| Compound | Space group | Functional | Result |
|---|---|---|---|
| Hf6PdGe2 | P-62m, #189 | r²SCAN | D(EF) with spin-orbit interaction 0.71 per eV per atom |
| Hf5Ru4In | P4/mmm, #123 | r²SCAN | D(EF) with spin-orbit interaction 0.33 per eV per atom |
| HfTiMoCo | F-43m, #216 | r²SCAN | D(EF) with spin-orbit interaction 0.69 per eV per atom |
| Ca2NiSn2 | Pmmn, #59 | r²SCAN | D(EF) with spin-orbit interaction 0.47 per eV per atom |
| AgAuBi6 | R-3, #148 | r²SCAN+rVV10 | D(EF) with spin-orbit interaction 0.42 per eV per atom |
| Mn2Ir5AlB2 | P4/mbm | r²SCAN | D(EF) with spin-orbit interaction 0.28 per eV per atom; cohesion energy calculated with SO coupling 5.99 eV per atom |
| Ba3BiRu2O9 | P-3m1, #164 | r²SCAN | D(EF) with spin-orbit interaction 0.20 per eV per atom |
| Hf2Ti3Cu2 | R3m, #160 | r²SCAN | D(EF) with spin-orbit interaction 0.63 per eV per atom; cohesion energy calculated with SO coupling 4.86 eV per atom |
| Hf4AlGe | P4/mcc, #124 | r²SCAN | D(EF) with spin-orbit interaction 0.62 per eV per atom |
| Mo2IrB2 | Pnnm | r²SCAN | D(EF) with spin-orbit interaction 0.47 per eV per atom |
| SbTe3 | P4/mmm, #123 | r²SCAN+rVV10 | D(EF) with spin-orbit interaction 0.56 per eV per atom |
| CuAgAu2 | P4/mmm, #123 | r²SCAN | D(EF) with spin-orbit interaction 0.28 per eV per atom |